Simulation summary

DFT (r2SCAN) gives MnNiTe₂ (P3̄m1, trigonal) a total magnetic moment per atom of 0.75 μB/atom.
r²SCAN+rVV10 gives Fe₂CoNiSe₈ (P2/m, monoclinic) a total magnetic moment per atom of 0.25 μB/atom.
DFT (r2SCAN) predicts that GaZnNi₂Ge (P3m1, trigonal) has a total magnetic moment per atom of 0.00 μB/atom.
DFT (r2SCAN) gives PbAgF₆ (P1̄, triclinic) a total magnetic moment per atom of 0.00 μB/atom.
r²SCAN+rVV10 gives Cs2MnTe2 (Ibam) a total magnetic moment per atom of 0.00 μB/atom.
DFT (r2SCAN) gives ZrGa₂O₄ (P2/m, monoclinic) a total magnetic moment per atom of 0.00 μB/atom.
DFT-PBE predicts that Ti₃ScB₄N₂ (R3̄m, rhombohedral) has a total magnetic moment per atom of 0.00 μB/atom.
r²SCAN+U gives AlSc₂FeO₆ (Pmn2₁, orthorhombic) a total magnetic moment per atom of 0.00 μB/atom.
r²SCAN+D4 gives SbOCl₅ (P1̄, triclinic) a total magnetic moment per atom of 0.00 μB/atom.
DFT (r2SCAN) predicts that Sn₃Ir₃Hf₂Lu (Imm2, orthorhombic) has a total magnetic moment per atom of 0.00 μB/atom.
DFT-PBE gives CaBaSiO₄ (P3m1, trigonal) a total magnetic moment per atom of 0.00 μB/atom.
DFT (r2SCAN) predicts that NbSc₂C₂ (P3̄m1, trigonal) has a total magnetic moment per atom of 0.00 μB/atom.
r²SCAN+rVV10 gives Nb₉O₁₈I₁₀ (P1̄, triclinic) a total magnetic moment per atom of 0.00 μB/atom.
DFT (r2SCAN) predicts that BeNi₈ZrSi₄ (I4/mcm, tetragonal) has a total magnetic moment per atom of 0.00 μB/atom.
DFT (r2SCAN) gives Be2Ga2O5 (C2221) a total magnetic moment per atom of 0.00 μB/atom.
DFT-PBE gives CsNa (F-43m) a total magnetic moment per atom of 0.00 μB/atom.
DFT (r2SCAN) gives Os₂LiRbO₆ (P6₃/mcm, hexagonal) a total magnetic moment per atom of 0.00 μB/atom.
DFT (r2SCAN) gives Cu2MnSiS4 (Pmn21) a total magnetic moment per atom of 0.00 μB/atom.
DFT (r2SCAN) gives InAuLa (P6̄m2, hexagonal) a total magnetic moment per atom of 0.00 μB/atom.
DFT (r2SCAN) predicts that Zn₈Ni₉Lu₂ (R3̄m, rhombohedral) has a total magnetic moment per atom of 0.00 μB/atom.
DFT (r2SCAN) predicts that η-Hf3N2 (R-3m) has a total magnetic moment per atom of 0.00 μB/atom.
DFT-PBE predicts that DyPdSn2 (Cmcm) (remark: 4f moments left out) has a total magnetic moment per atom of 0.00 μB/atom.
r²SCAN+U predicts that Li2Ni3RuO8 (Pm) has a total magnetic moment per atom of 0.00 μB/atom.
DFT (r2SCAN) predicts that OsAcO₄ (Cmc2₁, orthorhombic) has a total magnetic moment per atom of 0.00 μB/atom.